[PBEsol] LuWO4 [P2/c], at 10 GPa: average DOS within approximately ±0.4 eV of the Fermi level = 0.444 states/eV per atom